Simulation summary

Task: estimate the DFT-r2SCAN result for ZrTi₂Co [Pnma, No. 62].
Answer: states at the Fermi level 0.98 per eV per atom

Task: estimate the DFT-r2SCAN result for SrLa₂SnC [P4/mmm, No. 123].
Answer: resistivity times mean free path along worst axis 102 ×10⁻¹⁶ Ω m²

Q: What does DFT-r2SCAN give for NbV2Mo2 [R-3m]?
A: The quadrupole coupling size (V) is 0.844 MHz, the highest NQR line (V) is 0.181 MHz, the field gradient Vzz (Mo) is -2.92 ×10²¹ V/m², the field gradient's asymmetry (Mo) is 0.00, the quadrupole coupling size (Mo) is 1.55 MHz and the highest NQR line (Mo) is 0.466 MHz.

Task: estimate the DFT-r2SCAN result for La₈CoRuRh₂ [P2/m, No. 10].
Answer: electrons per atom (filled shells, La 5d) 2.1, band centre from the Fermi level (filled shells, La 5d) -1.78 eV, electrons per atom (filled shells, La 4f) 0.2, band centre from the Fermi level (filled shells, La 4f) -1.89 eV, electrons per atom (filled shells, Co 3d) 8.0 and band centre from the Fermi level (filled shells, Co 3d) -1.67 eV

Q: What does r2SCAN+rVV10 give for Sr₃AgGa [Cmcm, No. 63]?
A: The mean Bader charge (Sr) is 1.11 e, the mean Bader charge (Ag) is -1.55 e and the mean Bader charge (Ga) is -1.80 e.

Q: What does r2SCAN+U give for NdCdCr₂O₈ [I4̄m2, No. 119]?
A: The electron mass (in the ab plane) is 1.9 m_e and the electron mass (along c) is 1.8 m_e.

Q: What does DFT-r2SCAN give for ScNi5Al2 [I4/mmm]?
A: The mean interband ε2 from 800 to 2500 nm is 35.

Task: estimate the r2SCAN+rVV10 shifted to the HSE06 gap result for potassium chloride (KCl).
Answer: onset of direct absorption at 10 per μm 7.32 eV, direct absorption at 589 nm 0.00 per μm and efficiency of an ideal solar cell 0.5 μm thick by direct absorption 0.0 %